1. tetragonal Mn2B: PBE+D3 spin magnetic moment of Mn 0.99 μB, spin magnetic moment of B 0.00 μB
2. Cs2KMnF6 (Fm-3m): r2SCAN+rVV10 spin magnetic moment of Mn 3.25 μB